We ran r2SCAN molecular dynamics on one impact of a neutral 50 eV Ar atom on clean Al(100) surface (incidence: normal, aim offset: 0.1 Å from the highest Al, impact parameters: 0.10 Å (Al, top) and 1.90 Å (Al, 2.1 Å below top), slab: 0 K) (remark: one trajectory, not a mean) and found that its distance of closest approach between the projectile and any Al atom is 1.34 Å and its largest recoil energy imparted to any one aluminum atom of the target is 40.87 eV.